Simulation summary

## fcc Cu(100) covered by tetragonal Hf3Ge(100)
r2SCAN+rVV10 results
interface separation energy: 3.51 J/m²
minimum atom–atom distance between film and substrate: 2.48 angstrom
Φ(Hf3Ge) − Φ(Cu): -0.88 eV

## orthorhombic OsAs2(101) grown on tetragonal PrOCl(001)
r2SCAN+rVV10 with HSE06 band edges results
remark: 4f levels left out
valence band offset (OsAs2 relative to PrOCl): 3.03 eV
conduction band offset (OsAs2 relative to PrOCl): -1.61 eV

## chalcopyrite AgGaTe2(101) covered by delafossite PtCoO2(01-12)
r2SCAN+rVV10 results
minimum atom–atom distance between film and substrate: 1.97 angstrom
interfacial dipole: 0.27 eV

## amorphous Hf0.7Mg0.3O1.24N0.31 on SiGe
r2SCAN with hybrid band edges results
remark: a learned potential made the glass; this method failed its lab check
CBO (Hf0.7Mg0.3O1.24N0.31 minus SiGe): 1.957 eV
VBO (barrier for holes from SiGe into Hf0.7Mg0.3O1.24N0.31): 1.932 eV